According to HSEsol, SrCaRu<sub>2</sub>Si<sub>2</sub> [P4mm] has a D(E) averaged from about 0.4 eV below to about 0.4 eV above E<sub>F</sub> of 0.259 states/eV per atom.